DFT results

Pb$_2$BiTaO$_6$ (R$\bar{3}$, no. 148) by r2SCAN shifted to the HSE06 gap => ordinary refractive index at 589 nm 2.61, c-axis refractive index at 589 nm 2.63
C$_{13}$H$_9$Cl$_2$N$_5$OS$_2$ (P$\bar{1}$, no. 2) by r2SCAN+rVV10 shifted to the HSE06 gap => principal refractive index at 589 nm (19° from a) 1.71, refractive index at 589 nm in a direction 24° from the b axis 1.90, refractive index (589 nm, 60° from c) 2.02